Calculated properties

Pb5CdSe6 [C2/m] was studied in optPBE-vdW, where its volume per atom equals 29.4 A^3/atom.